DFT results

Calculations on the reaction Rh(cod)(Cp)* → Rh(Cp)* + cod* on Rh(111) precovered with 7.6 CO per nm² (1.57 nm² cell, cod: 1,5-cyclooctadiene) with rev-vdW-DF2 (remark: the barrier may be too high, as the path starts above the reactants' lowest state; DFT didn't follow the whole path) yield a breaking Rh-C bond distance at the TS of 2.27 Å, a magnitude of the TS imaginary frequency with the slab atoms held fixed of 160 cm-1, a transition-state net Bader charge of the adsorbate of 0.87 e and a ΔE_ZPE‡ for the forward reaction of -0.11 eV.